Calculated properties

When Ga1 Ge1 Ni5 (P4/mmm) is calculated with PBEsol, the E_f is -0.20 eV per atom. We ran PBEsol on C3 Si2 (C2/m) and found that its E_f is 0.59 eV per atom. When Al2 B1 Ga1 Sb4 (R3m) is calculated with PET-OMat-S (machine-learned potential), the E_f is 0.11 eV per atom. We ran LAK on Al2 Bi3 Ga2 P1 (P3m1) (remark: doubtful: it includes the strain energy of another functional's geometry) and found that its E_f is -0.05 eV per atom.